Calculations on orthorhombic CuSbTe (space group Pnma) with MACE-MPA-0 (machine-learned potential) yield a Voigt–Reuss–Hill shear modulus of 13.78 GPa, a modulus of elasticity (Hill average) of 37.38 GPa, a Poisson's ratio (Hill) of 0.357, a longitudinal wave velocity of the polycrystalline aggregate of 3.250 km/s, a transverse sound velocity v$_t$ of the polycrystalline aggregate of 1.534 km/s and a Debye temperature Θ$_D$ from the average sound velocity of 166.2 K. Calculations on monoclinic La$_2$CoRh$_3$Pt$_6$ (space group C2/m) with SevenNet-0 (machine-learned potential) (remark: not the ground state) yield a Voigt–Reuss–Hill shear modulus of 52.33 GPa, a modulus of elasticity (Hill average) of 141.7 GPa, a highest Gamma-point phonon wavenumber of the calculated cell of 249.5 1/cm, a ΔH$_{mix}$ relative to LaRh$_2$Pt$_3$ (Cmmm) and LaCo$_2$Pt$_3$ (Cmmm) of -4.232 meV per atom, a Poisson's ratio (Hill) of 0.354 and a longitudinal wave velocity of the polycrystalline aggregate of 4.105 km/s. With r2SCAN meta-GGA, we obtain for orthorhombic Cd$_2$HgS$_3$ (space group Cmc2$_1$) a Voigt–Reuss–Hill shear modulus of 16.11 GPa, a modulus of elasticity (Hill average) of 44.34 GPa, a Poisson's ratio (Hill) of 0.376, a longitudinal wave velocity of the polycrystalline aggregate of 3.793 km/s, a transverse sound velocity v$_t$ of the polycrystalline aggregate of 1.691 km/s and a Debye temperature Θ$_D$ from the average sound velocity of 192.7 K. Calculations on monoclinic Zn$_2$CdHgTe$_3$Se (space group Cm) with SevenNet-0+D3(BJ) (machine-learned potential) yield a Voigt–Reuss–Hill shear modulus of 11.20 GPa, a modulus of elasticity (Hill average) of 31.11 GPa, a highest Gamma-point phonon wavenumber of the calculated cell of 182.0 1/cm, a ΔH$_{mix}$ relative to Zn$_2$CdHgSe$_4$ (I$\bar{4}$2m) and Zn$_2$CdHgTe$_4$ (I$\bar{4}$2m) of 7.080 meV per atom, a Poisson's ratio (Hill) of 0.389 and a longitudinal wave velocity of the polycrystalline aggregate of 3.136 km/s. With EAM (force field), we obtain for tetragonal ZrNi$_5$Al$_4$ (space group P4/mmm) a Voigt–Reuss–Hill shear modulus of 20.96 GPa, a modulus of elasticity (Hill average) of 58.48 GPa, a C$_{11}$ of 92.36 GPa, a C$_{12}$ of 90.38 GPa, a C$_{13}$ of 93.29 GPa and a C$_{33}$ of 114.7 GPa. Calculations on Sr2NiF6 (space group P-3m1) with PET-OMat-S (machine-learned potential) yield a Voigt–Reuss–Hill shear modulus of 32.19 GPa, a modulus of elasticity (Hill average) of 84.96 GPa, a C$_{11}$ of 119.2 GPa, a C$_{12}$ of 47.40 GPa, a C$_{13}$ of 61.90 GPa and a C$_{33}$ of 128.2 GPa. Calculations on chalcopyrite ZnGeSb$_2$ (space group I$\bar{4}$2d) with PET-OMat-S (machine-learned potential) yield a Voigt–Reuss–Hill shear modulus of 20.87 GPa, a modulus of elasticity (Hill average) of 53.89 GPa, a C$_{11}$ of 59.25 GPa, a C$_{12}$ of 34.04 GPa, a C$_{13}$ of 34.30 GPa and a C$_{33}$ of 63.26 GPa. With MACE-MPA-0 (machine-learned potential), we obtain for V5Pt4Pd (space group P4/mmm) a Voigt–Reuss–Hill shear modulus of 112.8 GPa, a modulus of elasticity (Hill average) of 290.0 GPa, a C$_{11}$ of 427.5 GPa, a C$_{12}$ of 117.5 GPa, a C$_{13}$ of 144.0 GPa and a C$_{33}$ of 365.5 GPa. Calculations on Ti3Mo2Pt (space group P4/mmm) with PET-OMat-S (machine-learned potential) yield a Voigt–Reuss–Hill shear modulus of 30.24 GPa, a modulus of elasticity (Hill average) of 85.78 GPa, a C$_{11}$ of 223.3 GPa, a C$_{12}$ of 164.5 GPa, a C$_{13}$ of 135.3 GPa and a C$_{33}$ of 260.4 GPa. Calculations on TiRu2Ni2Al3 (space group Amm2) with HSE06 hybrid DFT yield a Voigt–Reuss–Hill shear modulus of 94.60 GPa, a modulus of elasticity (Hill average) of 245.1 GPa and a Poisson's ratio (Hill) of 0.295. Calculations on K2NaInI4 (space group P2/m) with SevenNet-l3i5 (machine-learned potential) yield a Voigt–Reuss–Hill shear modulus of 4.20 GPa, a modulus of elasticity (Hill average) of 11.30 GPa and a Poisson's ratio (Hill) of 0.346. With PET-MAD-S 1.6 (machine-learned potential), we obtain for triclinic Cs$_6$Sn$_2$Bi$_5$Sb (space group P1) a Voigt–Reuss–Hill shear modulus of 8.16 GPa, a modulus of elasticity (Hill average) of 20.57 GPa, a highest Gamma-point phonon wavenumber of the calculated cell of 136.1 1/cm, a ΔH$_{mix}$ relative to Cs$_3$SnSb$_3$ (Cm) and Cs$_3$SnBi$_3$ (Cm) of 1.985 meV per atom, a Poisson's ratio (Hill) of 0.261 and a longitudinal wave velocity of the polycrystalline aggregate of 2.152 km/s. Calculations on α-ferrous molybdate with SevenNet-0 (machine-learned potential) yield a Voigt–Reuss–Hill shear modulus of 25.55 GPa, a modulus of elasticity (Hill average) of 70.73 GPa and a Poisson's ratio (Hill) of 0.384. With PET-OMat-S (machine-learned potential), we obtain for orthorhombic SrCaMg$_4$Ag$_2$ (space group Pmm2) a Voigt–Reuss–Hill shear modulus of 14.13 GPa, a modulus of elasticity (Hill average) of 37.20 GPa, a highest Gamma-point phonon wavenumber of the calculated cell of 248.9 1/cm, a Poisson's ratio (Hill) of 0.316, a longitudinal wave velocity of the polycrystalline aggregate of 3.895 km/s and a transverse sound velocity v$_t$ of the polycrystalline aggregate of 2.020 km/s. With MACE-MPA-0 (machine-learned potential), we obtain for Y3LuNi16Cd4 (space group P-43m) a Voigt–Reuss–Hill shear modulus of 57.49 GPa, a modulus of elasticity (Hill average) of 149.9 GPa, a highest Gamma-point phonon wavenumber of the calculated cell of 247.6 1/cm, a ΔH$_{mix}$ relative to YNi$_4$Cd (F$\bar{4}$3m) and LuNi$_4$Cd (F$\bar{4}$3m) of 0.008 meV per atom, a Poisson's ratio (Hill) of 0.304 and a longitudinal wave velocity of the polycrystalline aggregate of 4.833 km/s. Calculations on tetragonal Nb$_2$Mo$_3$ (space group P4/mmm) with PET-OMAD-S (machine-learned potential) yield a Voigt–Reuss–Hill shear modulus of 67.28 GPa, a modulus of elasticity (Hill average) of 182.6 GPa, a C$_{11}$ of 349.2 GPa, a C$_{12}$ of 145.8 GPa, a C$_{13}$ of 144.6 GPa and a C$_{33}$ of 347.6 GPa. Calculations on orthorhombic MoWPd$_2$Pt$_2$ (space group Pmm2) with PET-OMat-S (machine-learned potential) yield a Voigt–Reuss–Hill shear modulus of 107.4 GPa, a modulus of elasticity (Hill average) of 280.7 GPa, a highest Gamma-point phonon wavenumber of the calculated cell of 205.4 1/cm, a ΔH$_{mix}$ relative to MoWPt$_4$ (Pmmn) and MoWPd$_4$ (Pmmn) of -23.77 meV per atom, a Poisson's ratio (Hill) of 0.307 and a longitudinal wave velocity of the polycrystalline aggregate of 4.904 km/s. With PET-OMat-S (machine-learned potential), we obtain for orthorhombic SrNiAl$_2$ (space group Cmcm) a Voigt–Reuss–Hill shear modulus of 37.06 GPa, a modulus of elasticity (Hill average) of 91.33 GPa, a Poisson's ratio (Hill) of 0.232, a longitudinal wave velocity of the polycrystalline aggregate of 5.153 km/s, a transverse sound velocity v$_t$ of the polycrystalline aggregate of 3.043 km/s and a Debye temperature Θ$_D$ from the average sound velocity of 365.2 K. Calculations on monoclinic Ca$_3$PdCu (space group P2$_1$/m) with PET-MAD-S 1.6 (machine-learned potential) yield a Voigt–Reuss–Hill shear modulus of 14.81 GPa, a modulus of elasticity (Hill average) of 38.99 GPa, a Poisson's ratio (Hill) of 0.316, a longitudinal wave velocity of the polycrystalline aggregate of 3.851 km/s, a transverse sound velocity v$_t$ of the polycrystalline aggregate of 1.996 km/s and a Debye temperature Θ$_D$ from the average sound velocity of 224.8 K. With MACE-MPA-0 (machine-learned potential), we obtain for tetragonal Fe$_2$CoNi$_4$ (space group I4/mmm) a Voigt–Reuss–Hill shear modulus of 70.87 GPa, a modulus of elasticity (Hill average) of 187.8 GPa, a C$_{11}$ of 307.3 GPa, a C$_{12}$ of 69.29 GPa, a C$_{13}$ of 157.6 GPa and a C$_{33}$ of 230.0 GPa. Calculations on cubic CaFe$_3$O$_4$ (space group Pm$\bar{3}$m) with PET-OMat-S (machine-learned potential) yield a Voigt–Reuss–Hill shear modulus of 35.79 GPa, a modulus of elasticity (Hill average) of 98.13 GPa, a highest Gamma-point phonon wavenumber of the calculated cell of 500.4 1/cm, a Poisson's ratio (Hill) of 0.371, a longitudinal wave velocity of the polycrystalline aggregate of 5.975 km/s and a transverse sound velocity v$_t$ of the polycrystalline aggregate of 2.708 km/s. Calculations on BaCaBiBr (space group R-3m) with PET-MAD-S 1.6 (machine-learned potential) yield a Voigt–Reuss–Hill shear modulus of 13.59 GPa, a modulus of elasticity (Hill average) of 34.90 GPa, a C$_{11}$ of 44.01 GPa, a C$_{12}$ of 22.29 GPa, a C$_{13}$ of 18.50 GPa and a C$_{33}$ of 37.60 GPa. Calculations on Pb2Sn8SeSTe8 (space group Cmmm) with MACE-MPA-0 (machine-learned potential) yield a Voigt–Reuss–Hill shear modulus of 19.51 GPa, a modulus of elasticity (Hill average) of 50.00 GPa, a highest Gamma-point phonon wavenumber of the calculated cell of 158.1 1/cm, a ΔH$_{mix}$ relative to PbSn$_4$SeTe$_4$ (I4/mmm) and PbSn$_4$STe$_4$ (I4/mmm) of 0.023 meV per atom, a Poisson's ratio (Hill) of 0.281 and a longitudinal wave velocity of the polycrystalline aggregate of 3.144 km/s. With PET-OMAD-S (machine-learned potential), we obtain for triclinic CuAg$_3$Ge$_2$S$_6$ (space group P1) a Voigt–Reuss–Hill shear modulus of 17.02 GPa, a modulus of elasticity (Hill average) of 46.93 GPa, a highest Gamma-point phonon wavenumber of the calculated cell of 402.7 1/cm, a ΔH$_{mix}$ relative to Cu$_2$GeS$_3$ (Imm2) and Ag$_2$GeS$_3$ (Imm2) of 5.436 meV per atom, a Poisson's ratio (Hill) of 0.379 and a longitudinal wave velocity of the polycrystalline aggregate of 4.227 km/s. With PET-OMAD-S (machine-learned potential), we obtain for tetragonal Sc$_4$Ti$_4$SiGe$_3$ (space group I4mm) a Voigt–Reuss–Hill shear modulus of 54.23 GPa, a modulus of elasticity (Hill average) of 135.8 GPa, a highest Gamma-point phonon wavenumber of the calculated cell of 316.0 1/cm, a ΔH$_{mix}$ relative to ScTiSi (P4/nmm) and ScTiGe (P4/nmm) of 0.594 meV per atom, a Poisson's ratio (Hill) of 0.252 and a longitudinal wave velocity of the polycrystalline aggregate of 5.852 km/s. Calculations on tetragonal Hf$_2$Zn$_2$Ga (space group P4/mbm) with SevenNet-l3i5 (machine-learned potential) yield a Voigt–Reuss–Hill shear modulus of 30.33 GPa, a modulus of elasticity (Hill average) of 84.04 GPa, a C$_{11}$ of 143.6 GPa, a C$_{12}$ of 132.9 GPa, a C$_{13}$ of 95.71 GPa and a C$_{33}$ of 165.4 GPa. With PET-OMat-S (machine-learned potential), we obtain for monoclinic Sr$_4$Mg$_4$GaSn$_3$ (space group Pm) a Voigt–Reuss–Hill shear modulus of 22.23 GPa, a modulus of elasticity (Hill average) of 54.66 GPa, a highest Gamma-point phonon wavenumber of the calculated cell of 215.8 1/cm, a ΔH$_{mix}$ relative to SrMgSn (Pnma) and SrMgGa (Pnma) of 6.504 meV per atom, a Poisson's ratio (Hill) of 0.230 and a longitudinal wave velocity of the polycrystalline aggregate of 3.929 km/s. Calculations on cubic HfZrRuRh (space group F$\bar{4}$3m) with MACE-MPA-0 (machine-learned potential) yield a Voigt–Reuss–Hill shear modulus of 47.30 GPa, a modulus of elasticity (Hill average) of 130.3 GPa, a C$_{11}$ of 238.0 GPa, a C$_{12}$ of 146.4 GPa, a C$_{44}$ of 48.31 GPa and a Poisson's ratio (Hill) of 0.377. Calculations on Hf2Zr4Pt3AuNi2Al6 (space group Cm) with SevenNet-l3i5 (machine-learned potential) yield a Voigt–Reuss–Hill shear modulus of 20.80 GPa, a modulus of elasticity (Hill average) of 59.38 GPa, a highest Gamma-point phonon wavenumber of the calculated cell of 303.2 1/cm, a Poisson's ratio (Hill) of 0.428, a longitudinal wave velocity of the polycrystalline aggregate of 4.181 km/s and a transverse sound velocity v$_t$ of the polycrystalline aggregate of 1.487 km/s. Calculations on orthorhombic Mn$_3$Ga$_2$Al (space group Cmmm) with PET-OMat-S (machine-learned potential) yield a Voigt–Reuss–Hill shear modulus of 73.23 GPa, a modulus of elasticity (Hill average) of 181.2 GPa, a Poisson's ratio (Hill) of 0.237, a longitudinal wave velocity of the polycrystalline aggregate of 5.551 km/s, a transverse sound velocity v$_t$ of the polycrystalline aggregate of 3.258 km/s and a Debye temperature Θ$_D$ from the average sound velocity of 454.0 K. With DFT (PBEsol), we obtain for cubic LiScPdGe (space group F$\bar{4}$3m) a Voigt–Reuss–Hill shear modulus of 55.13 GPa, a modulus of elasticity (Hill average) of 141.7 GPa, a C$_{11}$ of 146.1 GPa and a C$_{12}$ of 92.26 GPa. With PET-OMat-S (machine-learned potential), we obtain for orthorhombic MgCo$_2$O$_3$ (space group Immm) (remark: not the ground state) a Voigt–Reuss–Hill shear modulus of 86.38 GPa, a modulus of elasticity (Hill average) of 218.3 GPa, a highest Gamma-point phonon wavenumber of the calculated cell of 571.8 1/cm, a Poisson's ratio (Hill) of 0.264, a longitudinal wave velocity of the polycrystalline aggregate of 7.073 km/s and a transverse sound velocity v$_t$ of the polycrystalline aggregate of 4.008 km/s.